Calculated properties

formula & space group & functional & reaction energy for loss of solid Te [eV per Te atom] & first-step mass loss due to Te release [%] \\
\hline
strontium gallium telluride (SrGa$_2$Te$_4$) & #66 & r2SCAN+rVV10 & 0.39 & 17.3 \\